DFT results

compound  space group  measured  functional  result
NaCl-type GaTe  -  -  r2SCAN+rVV10  photon-energy span of the optically clear window above the lowest-lying plasmon mode 0.00 eV; hyperbolic bandwidth 0.00 eV; C* value in CIELAB colour space 11; lightness index L* 82; a* (CIE 1976 L*a*b*) -11; color coordinate b* 0.00
NaBF4  I41/a  -  r2SCAN  net spin moment 0.00 μB per atom
Li₂CuSi  F-43m, no. 216  -  PBEsol  calculated VBM–CBM gap 0.00 eV
AgReO₄  P3₁21, no. 152  AgReO4 (I41/a): density = 6.96 g/cm³  r2SCAN  ρ_calc 5.88 g/cc; energy relative to competing phases 56 meV atom⁻¹; cohesive energy (E_coh) 4.99 eV per atom
Y₂SiBr  R-3m, no. 166  -  r2SCAN  ρ_calc 4.51 g/cc; cohesive energy (E_coh) 4.76 eV per atom; DOS at the Fermi level 0.427 per eV per atom
Li₂IrGe  F-43m, no. 216  -  PBEsol  logarithmically averaged phonon energy ħω_log 13.5 meV; London magnetic penetration depth of the defect-free crystal 34 nm; superconducting coherence length in the clean limit 2063 nm; twice the first moment of the Eliashberg function α²F(ω) 223 meV²
Li4PdHg2Cd  I4/mmm  -  PBEsol, at 300 K with vibrations  vibrationally corrected PBEsol equilibrium volume at 300 K 16.44 Å3/atom
Mo₆ReTc  P4/mmm, no. 123  -  r2SCAN  volume per atom 15.4 Å3/atom